Computed values

Compound; Symmetry; System; Theory; Remark; Formation energy per atom [eV per atom]
Au2Ag8InSn; P-1; -; vdW-DF2; doubtful: it includes the strain energy of another functional's geometry; 0.2
BaSrNiF6; P3m1; -; r2SCAN; -; -3.5
ordered Cs0.5KNa0.5AuAs; Pm; -; PBEsol; -; -0.4
CsAuZnSe2; Cmme; -; rev-vdW-DF2; -; -0.7
Sr3Au4Cu2; C2/m; -; r2SCAN; -; -0.6
YAgAl4Ge2; R-3m; -; HSE06; doubtful: it includes the strain energy of another functional's geometry; -0.3
ordered Ba0.5Sr0.5SO4; P-3m1; -; optB86b-vdW; doubtful: it includes the strain energy of another functional's geometry; -2.4
PtTe5; P2/m; -; LDA; doubtful: it includes the strain energy of another functional's geometry; -0.1
WMoSiGe3; Cm; -; r2SCAN; -; -0.1
BaCa2Mg9; R-3m; -; r2SCAN; doubtful: it includes the strain energy of another functional's geometry; -0.1
WSSe; Pnma; sheet, 1 layer; r2SCAN; doubtful: it includes the strain energy of another functional's geometry; -0.8
Ag2RuBr6; R-3; nanosheet, 1 layer; MACE-MPA-0 (machine-learned potential); doubtful: it includes the strain energy of another functional's geometry; -0.5
ordered ScTiSi0.5Ge0.5; Imma; -; revTPSS; doubtful: it includes the strain energy of another functional's geometry; -0.8
CrMo3Fe16Rh4; P-43m; -; PBEsol; doubtful; 0.0
LaCuIrGe2; I-4m2; -; r²SCAN+SOC; -; -0.6
BaCa2La3Ge3Sn3; C2; -; PBEsol; -; -0.7